Computed values

Calculations on trigonal Nb2CSTe (P3m1) with HSE06+D3(BJ) (remark: doubtful: it includes the strain energy of another functional's geometry) yield a formation energy of -0.9 eV per atom. With SCAN+rVV10, we obtain for monoclinic Ti2K2O5 (C2/m) a strong-absorption onset (α = 10 μm⁻¹) of 4.293 eV, a reflectance at 589 nm of 10.85 %, a real part of the complex refractive index at 589 nm of 1.982, an optical extinction coefficient at a wavelength of 589 nm of 0.000, a real part of the complex refractive index at 193 nm of 2.071 and an optical extinction coefficient at a wavelength of 193 nm of 1.031. Calculations on MoAs (Cmcm) (on the lattice of NbAs) with DFT-r2SCAN yield a bulk modulus B0 of 124 GPa. Calculations on K3FeO4 (I4/mmm) with HSE03 yield a largest local magnetic moment (spin contribution) of 3.170 μB. With DFT (LDA), we obtain for Hf2TaNbCr8 (P-4m2) an electronic DOS in a window of about ±0.4 eV centered on the Fermi energy of 0.781 states/eV per atom. With DFT-PBEsol, we obtain for cubic PdRhV6 (Pm-3) a bulk modulus B0 of 226 GPa. Calculations on cubic CoRhMnSi (F-43m) (-1% biaxial strain parallel to (001)) with HSE12 yield an electronic DOS in a window of about ±0.2 eV centered on the Fermi energy of 0.211 states/eV per atom, a near-EF spin polarization of 50.73 % and a largest local magnetic moment (spin contribution) of 3.848 μB. Calculations on CsKPH5 (Cm) with DFT-HSE06 yield a theoretical Eg of 3.4 eV.